[DD-PBE0 on HSE06 geometries] BN (F-43m), interstitial B, charge 0, spin 1/2, about C2v symmetry, nucleus: B with 4 N at 1.43 to 1.60 Å, 1.43 Å from the atom with the most spin, mean of 2 alike: ¹¹B Fermi contact term A_iso = -12.5 MHz, dipolar hyperfine coupling T of ¹¹B (A∥ = a_iso + 2T) = 2.41 MHz, nuclear quadrupole coupling constant of ¹¹B = 0.69 MHz, net unpaired spin inside the atomic Voronoi polyhedron = -0.004 electrons